First-principles data

formula, system, functional, remark, result
gaseous trimethyl(trimethylphosphine)gold (AuMe3(PMe3)), "Au atom (bonded to 3 C and P), isolated molecule", RPBE ΔSCF on r²SCAN+rVV10 geometries, "its lab check passed, but lacked some of these elements; its calibration, in a metal, may not carry over; less sure for a transition metal in a compound", "Au 4f7/2 BE (vs. E_vac, one-point calibration to experiment) 90.78 eV"
pristine Au(111), surface Au atom (bonded to 12 Au; 2.4 Å below the surface's top heavy atom; one of 16 alike), RPBE ΔSCF on r²SCAN+rVV10 geometries, the real surface's full reconstruction is left out, "Au 4f7/2 binding energy (referenced to the Fermi level, calibrated to one measured line) 83.85 eV; Au 4f7/2 chemical shift referenced to the substrate's own Au 4f7/2 line -0.09 eV"